First-principles data

Compound & Space group & Case & Method & Remark & Effective mass of electrons [m_e] \\
\hline
PPbF7 & P-1 & - & DFT-LDA & - & 1.30 \\
CB4Cl6O & R3m & 1 GPa & r2SCAN+D3(BJ) & - & 2.88 \\
BaZr4O9 & Pmmn & - & r2SCAN meta-GGA & doubtful & 2.89 \\
C4H8N3O4As & P1 & 2 GPa & r2SCAN+D3(BJ) & doubtful & 2.35 \\
LiCd2AlSe4 & I-4 & - & r2SCAN meta-GGA & - & 0.19 \\
ordered Si1.5Ge0.5C & Cmc21 & ε_[100] = -0.5%, uniaxial & GGA-PBEsol & - & 0.30 \\
YAlCO & R-3m & -1.6% uniaxial strain along [11-20] & MS0 & doubtful & 0.40 \\
ZnGaNO & Pca21 & ε_[100] = -3%, uniaxial & r2SCAN meta-GGA & - & 0.19 \\